HSE06 hybrid DFT gives SnCoLi2O4 (P2/m) a ΔHf of -1.79 eV per atom. HSE06 hybrid DFT gives ErAgRb2Cl6 (Fm-3m) (remark: 4f levels left out) a theoretical band gap of 5.14 eV. the study of doping limits (r2SCAN+rVV10, against HSE06's band edges) predicts that In2ZnCu2S5 (C2221) has a p-type dopability limit above the valence band edge of 0.19 eV, an EC − EF at the n-type doping limit of 0.23 eV and a lower of the two doping limits, each measured into the gap from its band edge of 0.19 eV. r2SCAN+U predicts that NaNiSO4F (C2/c) has a ΔHf of -1.92 eV per atom. r2SCAN meta-GGA gives ZnCu2GeTe3S (Cm) a magnetization M of 0.00 μB/atom. r2SCAN meta-GGA predicts that wurtzite cadmium telluride has a magnetization M of 0.00 μB/atom. r2SCAN+rVV10 predicts that InMg2AgS4 (Pmn21) has an average volume per atom of 23.4 Å3/atom. r2SCAN meta-GGA gives Al3MoTm2 (R-3m) (remark: 4f moments left out; the magnetic order is undecided) a highest magnetic moment on any atom of 0.18 Bohr magnetons, a saturation magnetic polarisation Js of 0.05 T, a magnitude of the spin polarisation P at the Fermi energy of 5 % and an energy of the lowest non-ferromagnetic order relative to the ferromagnetic state of 0.0 meV per magnetic atom.